First-principles data

Q: What does HSE06 ΔSCF on r²SCAN+rVV10 geometries give for an F atom (bonded to Si, and to Hf of the surface; one of 2 alike) of intact adsorbed SiF4 on fluorinated m-HfO2(001) with 7.6 bridging F/nm² (adsorbed at a surface density of 0.95 × 10¹⁴ per cm²) (remark: its lab check passed, but had no case like this; one of several forms of this termination; the surface is metastable, as it has a lower form; at best metastable, as a reacted form is lower)?
A: The core-level F 1s binding energy (from the vacuum level of the adsorbate-free surface, calibrated to one measured line) is 691.44 eV.

Q: What does optB88-vdW on rev-vdW-DF2 geometries give for an ordered monolayer of the phosphonic acid C11H23O3P (R-PO(OH)2 → RPO3H* + ½ H2, R = undec-10-enyl) on bare (111)-oriented gold surface (molecules packed at 4.58 per nm², 1 to a cell) (remark: this kind of calculation missed its lab check; such changes were mostly too negative; noisy by about 0.05 eV; without the herringbone reconstruction)?
A: The change in work function on coating is -0.80 eV.

Q: What does r²SCAN give for interstitial H (charge -1; with two electrons trapped on metals) in amorphous In-Zn mixed oxide with a molar In-to-Zn ratio of 1:5 (remark: not checked against measurements; a learned potential made the glass; without the cell's charged background, about 0.2 eV higher per unit of positive charge; with the core hole its sign may differ; most sites may ionize in a larger cell; some sites include a lasting rearrangement of the glass; most sites are probably less stable than at charge +1)?
A: The initial-state O 1s binding-energy shift (averaged over the O other than a hydroxyl's within 4 Å of the defect, relative to the same atoms without it, mean over 24 sites) is -0.04 eV, the initial-state O 1s binding-energy shift (averaged over the O other than a hydroxyl's within 4 Å of the defect, relative to the same atoms without it, lowest of 24 sites) is -0.25 eV and the initial-state O 1s binding-energy shift (averaged over the O other than a hydroxyl's within 4 Å of the defect, relative to the same atoms without it, highest of 24 sites) is 0.08 eV.

Q: What does PW6B95-D3(BJ)//ωB97X-D3(BJ) give for the gas-phase oxygen atom transfer (OAT) reaction of IrH(CO)3 with N2O forming IrH(O)(CO)3 and N2 (remark: the same calculation in ωB97M-V missed its lab check on transition metals' reaction enthalpies; a species has a lower, rearranged form)?
A: The reaction enthalpy at 298 K is -47.7 kJ/mol.

Task: estimate the HSE06 ΔSCF on r²SCAN+rVV10 geometries result for a surface Zr atom (bonded to 6 O, and to O of the adsorbate; 1.4 Å below the adsorbate-free surface's top heavy atom) beside reacted SiMe3(OMe) (split into C3H9Si (on O) and CH3O (on Zr)) on clean monoclinic ZrO2(-111) surface (adsorbed at a surface density of 0.75 × 10¹⁴ per cm²) (remark: its lab check passed, but had no case like this; its calibration, in a metal, may not carry over; other products may be lower; less sure for a transition metal in a compound).
Answer: core-level Zr 3d5/2 binding energy (from the vacuum level of the adsorbate-free surface, calibrated to one measured line) 186.78 eV

Task: estimate the r²SCAN result for an In atom (bonded to 6 O; 3.01 Å from the defect) at interstitial H (charge -1; as H on metal; nearest metals In at 1.9 Å, In at 1.9 Å, In at 2.3 Å, In at 3.0 Å and Zn at 3.6 Å) in amorphous In-Zn mixed oxide with a molar In-to-Zn ratio of 5:1 (remark: not checked against measurements; a learned potential made the glass; usually not the lowest form at this charge; without the cell's charged background, about 0.2 eV higher per unit of positive charge; with the core hole its sign may differ).
Answer: initial-state In 1s binding-energy shift (relative to its element's mean in the defect-free film) -0.59 eV and initial-state In 1s binding-energy shift (relative to the same atom without the defect) 0.05 eV

Task: estimate the r²SCAN result for S added to a Si dangling bond backed by two C and one N, near the interface between nitrided SiO2 and the (11-20) face of 4H-SiC (4H-SiC side, 0.7 Å from interface no. 2) (remark: one site in one model; the site was built around H, so may be tight; a lower structure may be missing; not checked against measurements).
Answer: binding energy (positive if bound) relative to a free S atom (charge +1 before and after) 1.87 eV, binding energy (positive if bound) relative to a free S atom (charge 0 before and after) 3.04 eV, binding energy (positive if bound) relative to a free S atom (charge -1 before and after) 4.38 eV, binding energy (positive if bound) relative to a free S atom (Fermi level at the VBM of 4H-SiC) 2.11 eV, binding energy (positive if bound) relative to a free S atom (Fermi level at mid-gap of 4H-SiC) 3.31 eV and binding energy (positive if bound) relative to a free S atom (Fermi level at the CBM of 4H-SiC) 4.38 eV

Task: estimate the GGA-PBEsol result for the band of the O-H stretch of OH bonded to Ga (one mode per cell) at the reacting site before the step O-AlCl2* + H2O → O-AlCl(OH)* + HCl (earlier: AlCl3 monomer binds at O-H and loses Cl as HCl) on InGaZnO4 (amorphous, surface OH: 6.9 nm⁻²) (1.2 nm² surface cell) (remark: one small patch, and a learned potential made the glass).
Answer: mean length of the stretching bonds 0.972 Å

Q: What does transition-state theory on r²SCAN+rVV10 give for the etch step (*Si)GeCl3 + Cl(g) → *Si• + GeCl4(g) (Cl• breaking the last Ge-Si back bond, from the Ge side; once the site has reacted with 2 Cl2) on Si0.5Ge0.5(100)-(2×1), with one Cl on each dimer atom (initial first coordination shell of one Ge: Cl at 2.17, 2.17, 2.17 Å and Si at 2.52 Å, in-plane cell area 1.22 nm²) (remark: this method missed its lab check on barriers; includes the strain of a crowded layer; one random arrangement of the alloy; semilocal DFT tends to lower or remove radicals' barriers; without the halogen atom's spin-orbit coupling)?
A: The log10 of the rate of crossing the barrier in s⁻¹ (from the gas at 1 Torr, per free site, 25 °C) is 3.6, the log10 of the rate of crossing the barrier in s⁻¹ (from the gas at 1 Torr, per free site, 250 °C) is 3.8 and the log10 of the rate of crossing the barrier in s⁻¹ (from the gas at 1 Torr, per free site, 600 °C) is 4.0.

Task: estimate the DD-r²SCAN result for a pair made of a Li-for-Ga substitution and a Mg-for-Ga substitution in hexagonal gallium(III) nitride (total magnetic moment 1 μB for q = 0 and 2 μB for q = -1, metastable configuration at q = -1) (remark: such values missed their lab check).
Answer: relaxation energy (charge 0, from the geometry of charge -1) 1.05 eV, Huang Rhys factor (charge 0, from the geometry of charge -1) 37, effective phonon energy (charge 0, along the 0/-1 configuration coordinate) 26 meV, relaxation energy (charge -1, from the geometry of charge 0) 1.09 eV, Huang Rhys factor (charge -1, from the geometry of charge 0) 36 and effective phonon energy (charge -1, along the 0/-1 configuration coordinate) 28 meV

Task: estimate the PBE0-D3(BJ) on r²SCAN+rVV10 geometries result for the reaction C-C + HBr → C-Br + H-C of one molecule with one C-C bond in hydrogenated amorphous carbon (a-C:H) with 36% H (modelled as C96H54) (at one 1.57 Å bond picked as typical, with the attacked C bonded to 1 H and 3 C, and the leaving C to 4 C at angles of 98°, 104° and 121° to the bond) (remark: not checked against measurements; the glass is a bond-switching model).
Answer: energy of the molecule beside the bond before it reacts (relative to the free gas and the empty glass) 1.28 eV

Task: estimate the CCSD(T)//ωB97X-D3(BJ) result for the gas-phase dissociative electron attachment e⁻ + ZnH(NHtBu) → ZnH + NHtBu⁻ (remark: not checked against measurements).
Answer: thermochemical threshold energy at 0 K 2.80 eV